formula  case  functional  remark  arithmetic mean of the Br-Au ICOHP over added Br atoms bonded to 2 Au [eV]  mean ICOBI per Br–Au bond, added Br with 2 Au neighbors
Br adsorbed on clean Au(100), coverage 8.9 nm⁻²  1.34 nm² cell  r²SCAN+rVV10  a rebuilt layer, which a real surface needn't reach; from a provisional projection  -1.66  0.30